Formula, Functional, Remark, "log10(k_f/s⁻¹) at 200 °C, per site at unit coverages", "log10(k_f/s⁻¹) at 300 °C, per site at unit coverages", "log10(k_f/s⁻¹) at 400 °C, per site at unit coverages", log10 of the backward rate constant in site⁻¹ s⁻¹ at 300 °C and unit coverages
Rh(CH2CHCHCH2)* + O* → Rh(CH2CHCHCH)* + OH* on Rh(111), harmonic transition-state theory on r2SCAN+rVV10//rev-vdW-DF2, the same calculation in rev-vdW-DF2 missed its lab check on barriers; the slab's lower magnetic state isn't used, -2.7, 0.1, 2.0, -0.1